{"compound": "wurtzite-phase GaN(0001) layer between two rhodium (111) contacts held at the same potential", "system": "8-cation-plane slab, fcc Rh epitaxially strained to the slab, atomically abrupt contacts, no domain walls", "method": "LDA on r2SCAN+rVV10 geometries", "remark": "the same calculation in r2SCAN+rVV10 missed its lab check; includes any change in the interface's bonding", "change in the electron barrier on polarization switching (pointing away from the electrode minus toward it) [eV]": -0.17}
{"compound": "fluorinated bixbyite In2O3(111), with 3.4 F per nm²", "system": "reaction In* + 3 F* + Si(CH3)3(OCH3)(g) → In vacancy + InF2(OCH3)(g) + SiF(CH3)3(g) at a top In atom (originally bonded to 3 O and 3 F), 1.78 nm² cell", "method": "HSE06-D3(BJ)//r2SCAN+rVV10", "remark": "r2SCAN+rVV10 missed its lab check on which materials etch", "overall reaction energy per atom removed [eV]": 5.94}
{"compound": "the aqueous reaction HF + [Si(O)(OH)2(OSiH3)]⁻ → SiH3(OH) + [Si(O)F(OH)2]⁻", "system": "undissociated molecules at 1 mol/L in pure water, no explicit solvent", "method": "r2SCAN-D4/SMD//B3LYP-D4", "remark": "checked against only a few measurements; the continuum hydrates HF too weakly; continuum solvation is poor at so high a charge", "Gibbs energy of reaction at 25 °C [kJ/mol]": -44.6}
{"compound": "free-standing (001) slab of polar orthorhombic (Pca21) Hf0.5Zr0.5O2 with 6 cation layers", "system": "P ∥ c, alternating Hf/Zr planes, 1×2 cell, 3 OH⁻ (+ face) and 3 H⁺ (− face) adsorbed per 53 Å²", "method": "r2SCAN+rVV10", "remark": "not checked against measurements", "mean bond length in cation layer 1 (counted from the polarization's positive face) [Å]": 2.100, "mean bond length in cation layer 2 (counted from the polarization's positive face) [Å]": 2.138, "mean bond length in cation layer 3 (counted from the polarization's positive face) [Å]": 2.138, "mean bond length in cation layer 4 (counted from the polarization's positive face) [Å]": 2.139, "mean bond length in cation layer 5 (counted from the polarization's positive face) [Å]": 2.137, "mean bond length in cation layer 6 (counted from the polarization's positive face) [Å]": 2.100}
{"compound": "oxygen interstitial (O_i) in a-In-Ga-Zn-O with In:Ga:Zn = 1:1:2", "system": "at a site where it rests at charge 0 as a peroxide ion, with O bonded to Ga at 2.13 Å, Zn at 2.16 Å, In at 2.22 Å, and O bonded to Ga at 1.91 Å, Zn at 2.10 Å, Zn at 2.11 Å", "method": "HISS", "remark": "a learned potential made the glass; not checked against measurements, and a related check on crystals missed; a single hole may be bound too weakly; one site in one model; includes a lasting rearrangement of the glass", "transition level below conduction band (-1/-2) [eV]": 1.69, "transition level above valence band (-1/-2) [eV]": 1.64}
{"compound": "reaction 3 AlH3(N(CH3)3)(g) + 1/2 [Cu(Me-amd)]2(g) → CuAl2(s) + AlH2(Me-amd)(g) + 3 N(CH3)3(g) + 7/2 H2(g)", "system": "Me-amd: N,N'-dimethylacetamidinate", "method": "ωB97M-V with measured sublimation enthalpies and rev-vdW-DF2's formation energy of the solid", "remark": "this method missed its lab check", "reaction enthalpy at 298 K [eV]": -1.24}
{"compound": "Ar–Ti pair (neutral atoms, isolated)", "system": "state: lowest found, energy reference: free atoms", "method": "scalar-relativistic CCSD(T)", "remark": "not checked against measurements", "interaction energy (0.5 Å apart) [eV]": 863.2, "interaction energy (0.7 Å apart) [eV]": 324.1, "interaction energy (0.8 Å apart) [eV]": 199.0, "interaction energy (0.9 Å apart) [eV]": 124.7, "interaction energy (1 Å apart) [eV]": 83.25, "interaction energy (1.1 Å apart) [eV]": 58.68}
{"compound": "dissociative attachment of a free electron to TiH3 (gas phase, products TiH2⁻ and H)", "method": "CCSD(T)//ωB97X-D3(BJ)", "remark": "not checked against measurements; a ground state's spin is unsure", "thermochemical threshold energy at 0 K [eV]": 2.05}
{"compound": "germanium-alloyed rutile TiO2 containing 1 Ge in place of Ti per 8 formula units", "system": "P-1 structure, constrained to the RuO2 lattice in the (101) film plane", "method": "DFT-LDA", "remark": "not checked against measurements", "strain energy relative to the stress-free cell [meV per formula unit]": 8.8, "mean in-plane stress (positive if tensile) [GPa]": -3.7, "strain imposed on the film's plane through the basal lattice constant (positive if tensile) [%]": -2.26, "strain imposed on the film's plane through lattice constant c (positive if tensile) [%]": 5.53}
{"compound": "low quartz (SiO2)", "system": "silicon-site gallium (GaSi), ground-state configuration in each charge state", "method": "DD-r2SCAN", "remark": "the supercell may bias an open shell's anisotropy; not checked against measurements", "lowest principal value of the elastic dipole (positive if it expands the crystal) (charge +1, Fermi level at the valence band top) [eV]": -1.4, "middle principal value of the elastic dipole (positive if it expands the crystal) (charge +1, Fermi level at the valence band top) [eV]": 2.0, "highest principal value of the elastic dipole (positive if it expands the crystal) (charge +1, Fermi level at the valence band top) [eV]": 3.7}
{"compound": "hydroxylated monoclinic ZrO2(-111) with 4.5 bridging OH nm⁻²", "system": "reaction O-H* + Ru(tmm)(CO)3 → O-Ru(CO)3(tmm·H)* (Ru(tmm)(CO)3 = tricarbonyl(trimethylenemethane)ruthenium) at a full inhibitor layer of butanal (bound by butanal + H* → C4H9O*; 3.0 per nm²), 10 Pa gas pressure, 1.33 nm² cell", "method": "transition-state theory on rev-vdW-DF2//r2SCAN+rVV10", "remark": "not checked against measurements; from a constrained structure, not a true saddle; the true top may be higher; with estimated vibrations", "log10 of the rate constant of the reaction from the adsorbed state in s⁻¹ (250 °C)": -2.3}
{"compound": "In-Zn-O in the amorphous phase (In:Zn at. ratio 2:1)", "system": "In atom (bonded to 5 O and 1 H; to 6 O without the defect; 2.00 Å from the defect) at an O vacancy holding one H (charge +1; as H on metal; the missing O was bonded to 3 In; nearest metals In at 2.0 Å, In at 2.1 Å, In at 2.8 Å, In at 3.3 Å and In at 3.7 Å)", "method": "r2SCAN meta-GGA", "remark": "not checked against measurements; a learned potential made the glass; without the cell's charged background, about 0.2 eV higher per unit of positive charge; with the core hole its sign may differ", "initial-state In 1s binding-energy shift (relative to its element's mean in the defect-free film) [eV]": 0.72, "initial-state In 1s binding-energy shift (relative to the same atom without the defect) [eV]": 0.34}